DFT results

Within r2SCAN meta-GGA, a neutral arsenic vacancy defect (site 2 of 2) in Al₃As₂Sb in No. 186 (48-site supercell) is found to have a mean outward shift of the defect site's first shell of neighbours of -0.147 Å and a largest shift of a host atom of 0.414 Å.

A neutral tantalum-on-molybdenum antisite (site 2 of 2) in ordered TaMoS₃.₅Te₀.₅ in No. 156 (36-site supercell) was studied in r2SCAN+D3(BJ), where its mean outward shift of the defect site's first shell of neighbours equals 0.027 Å and its largest shift of a host atom equals 0.032 Å.

Within r2SCAN meta-GGA, a neutral strontium vacancy defect (site 2 of 2) in SrAs in No. 187 (32-site supercell) is found to have a mean outward shift of the defect site's first shell of neighbours of 0.102 Å and a largest shift of a host atom of 0.131 Å.

A neutral lanthanum vacancy defect (next to 1 Sb, 3 Se and 2 Sn) in La₄SnSbSe₂ in No. 10 (32-site supercell) was studied in r2SCAN meta-GGA, where its mean outward shift of the defect site's first shell of neighbours equals 0.039 Å and its largest shift of a host atom equals 0.139 Å.

A neutral As vacancy (site 1 of 3) in Ta2Nb4As3P3 in Imm2 (48-atom cell) was studied in r2SCAN meta-GGA, where its mean outward shift of the defect site's first shell of neighbours equals 0.002 Å and its largest shift of a host atom equals 0.067 Å.

Within r2SCAN meta-GGA, a neutral indium-on-lanthanum antisite (18-fold site) in La₃Au₈In₃ in No. 12 (28-site supercell) is found to have a mean outward shift of the defect site's first shell of neighbours of -0.008 Å and a largest shift of a host atom of 0.130 Å.

A neutral zinc vacancy defect (next to 4 Ir and 6 Zn) in CaIr₄Zn₈ in No. 139 (26-site supercell) was studied in r2SCAN meta-GGA, where its mean outward shift of the defect site's first shell of neighbours equals -0.029 Å and its largest shift of a host atom equals 0.079 Å.

Within r2SCAN meta-GGA, a neutral platinum-on-germanium antisite (site 2 of 3) in Ca₂NbPt₃Ge₄ in No. 115 (30-site supercell) is found to have a mean outward shift of the defect site's first shell of neighbours of 0.187 Å and a largest shift of a host atom of 0.216 Å.